DFT results

With PBEsol on HSE06 geometries, we obtain for an Yᵢ center in Si (charge +1, spin 1, about C3v symmetry, nucleus: Si with 4 Si at 2.31 to 2.55 Å and 1 Y at 2.57 Å, 2.57 Å from the atom with the most spin, mean of 3 alike) (remark: the ground state is unsure) a ∫(ρ↑ − ρ↓) dV over the atom's Voronoi cell of 0.044 electrons.